Q: What does r2SCAN give for the 17 O atoms (those within 4 Å of the defect) at an O vacancy holding two H (charge 0; as two H on metals; the missing O was bonded to 2 Ga and 2 Zn; nearest metals Ga at 1.8 Å, Zn at 2.1 Å, Ga at 2.7 Å, Zn at 2.7 Å and Zn at 3.6 Å) in low-density amorphous structure of InGaZnO4 at 5.24 grams per cubic centimetre (remark: not checked against measurements; a learned potential made the glass; includes a lasting rearrangement of the glass)?
A: The mean initial-state O 1s binding-energy shift (relative to the same atoms without the defect) is -0.20 eV.